First-principles data

formula, method, interatomic distance from aluminum to the bromine atom of the leaving ligand in the reactant [Å], total Wiberg-Mayer bond order to the leaving ligand, relaxed force constant of the bond that breaks [N/m], Bader fragment charge of the leaving ligand before dissociation [e], electronic bond dissociation energy without fragment relaxation [kJ mol⁻¹]
the gas-phase reaction AlH2Br → AlH2 + Br, PBE0-D3(BJ), 2.252, 1.05, 211, -0.80, 445